DFT results

Crystal, Space group, System, Theory, Mean atomic volume [Å³/atom]
PdTiZr, P4/nmm, "biaxial ε∥ = +0.8%, (001) plane", r²SCAN, 18